First-principles data

At the PBE+D3 level, thortveitite-type Cd2As2O7 shows a formation energy from the elements of -1.18 eV per atom.
According to PET-OMAD-S (machine-learned potential), AlIn3B2N6 [No. 157] has a formation energy from the elements of -0.19 eV per atom.
At the revPBE+D3(BJ) level, Al5P2As3 [No. 8] (remark: doubtful: it includes the strain energy of another functional's geometry) shows a formation energy from the elements of -0.42 eV per atom.
According to r2SCAN+D3(BJ), Ag3NaSb4Se7S [No. 160] (remark: doubtful: it includes the strain energy of another functional's geometry) has a formation energy from the elements of -0.34 eV per atom.
At the PBE level, NiMo3 [No. 221] (remark: doubtful: it includes the strain energy of another functional's geometry) shows a formation energy from the elements of 0.12 eV per atom.
At the PBEsol level, BaSbBr [Fdd2] shows a formation energy from the elements of -1.03 eV per atom.
At the r2SCAN level, Cu2CdZnF8 [No. 97] (remark: doubtful: it includes the strain energy of another functional's geometry) shows a formation energy from the elements of -2.15 eV per atom.
At the LDA level, TiZrHfGeO8 [No. 82] (remark: doubtful: it includes the strain energy of another functional's geometry) shows a formation energy from the elements of -3.31 eV per atom.
According to PBE+D3(BJ), W2SeTe3 [No. 6] has a formation energy from the elements of -0.17 eV per atom.
According to PBEsol, ZnSiN2 [No. 156] (remark: doubtful) has a formation energy from the elements of -0.56 eV per atom.
According to PBEsol, cubic BiNa3 has a formation energy from the elements of -0.38 eV per atom. Experimentally, BiNa3 (P63/mmc) has a formation enthalpy of -190.5 kJ/mol.
At the PBEsol level, PbSiGe2 [No. 160] shows a formation energy from the elements of 0.23 eV per atom.
At the PET-MAD-S 1.6+D3(BJ) (machine-learned potential) level, GaIn3Sb4 [No. 215] shows a formation energy from the elements of -0.20 eV per atom.
According to SCAN, NbTaP2 [No. 7] (remark: doubtful: it includes the strain energy of another functional's geometry) has a formation energy from the elements of -0.99 eV per atom.
According to PBE, SnTiO4 [No. 14] has a formation energy from the elements of -2.15 eV per atom.
At the PBE level, TaWSe4 [Cm] (remark: doubtful: it includes the strain energy of another functional's geometry) shows a formation energy from the elements of -0.65 eV per atom.